Calculated properties

Calculations on FeC6H2O4N2·2H2O [No. 2] with r2SCAN+rVV10 yield an iron phonon band centre of 200 cm^-1, a carbon phonon band centre of 914 cm^-1, an oxygen phonon band centre of 468 cm^-1, a nitrogen phonon band centre of 730 cm^-1 and a hydrogen phonon band centre of 1671 cm^-1.
With r2SCAN+U and HSE06, we obtain for tetragonal nickel chromite a band center of the strongest IR absorption of 469 cm^-1, an integrated intensity of the strongest infrared absorption band of 1847 km/mol, an IR intensity summed over all modes of 4507 km/mol and a highest infrared-active longitudinal optical mode frequency of 711 cm^-1.